Crystal & Space group & Case & Theory & Remark & Specific surface energy [J/m²] \\
\hline
rock-salt InN (001) & No. 225 & 7.1 Å slab & MACE-MPA-0 (machine-learned potential) & - & 0.77 \\
Hg₃Se₂Te (010) & No. 44 & 6.8 Å slab & PBE+D3(BJ) & doubtful: it includes the strain energy of another functional's geometry & 0.38 \\